First-principles data

compound & space group & case & functional & remark & surface energy per unit area [J/m^2] & observed \\
\hline
ZnO (zinc oxide) & - & (10-10) facet, film thickness 8.5 Å & r²SCAN & doubtful: it includes the strain energy of another functional's geometry & 1.0 & - \\
(010)-oriented GaAl2As3 surface & Imm2, #44 & film thickness 6.0 Å & PET-OMat-S+D3(BJ) (machine-learned potential) & - & 1.0 & - \\
(110)-oriented RuFe2Ni3 surface & P4/mmm, #123 & film thickness 7.1 Å & PET-OMat-S (machine-learned potential) & - & 2.4 & - \\
Fe5Co2 & C2/m & (110) surface, 11.5 Å film & MEAM (force field) & - & 2.4 & - \\
(100)-oriented Sr4CuCoN4 surface & C2/m, #12 & film thickness 12.4 Å & r²SCAN & - & 0.7 & - \\
(010)-oriented Nb2CN surface & Pmmn, #59 & film thickness 6.6 Å & PET-OMAD-S (machine-learned potential) & - & 1.3 & - \\
(100)-oriented ordered TiGe0.5Si1.5 surface & C2, #5 & film thickness 4.2 Å & GGA-PBE & - & 1.4 & - \\
(10-10)-oriented Mg6S3Te2Se surface & P31m, #157 & film thickness 12.8 Å & LDA & doubtful: it includes the strain energy of another functional's geometry & 0.4 & - \\
(11-20)-oriented wurtzite indium antimonide surface & - & film thickness 4.6 Å & GGA-PBEsol & - & 0.4 & - \\
(11-20)-oriented α-tungsten carbide surface & - & film thickness 5.8 Å & GGA-PBE & - & 3.8 & WC (P-6m2): mean surface energy 2.8 J/m² \\
GdScO3 & Pnma & (100) surface, 11.5 Å film & MACE-MPA-0 (machine-learned potential) & - & 1.2 & - \\
(010)-oriented monoclinic zirconia surface & - & film thickness 5.2 Å & rigid-ion Morse (force field) & - & 3.8 & ZrO2 (monoclinic, P21/c): mean surface energy 3.4 J/m² (surface enthalpy, anhydrous surface, averaged over facets, calorimetry on nanoparticles) \\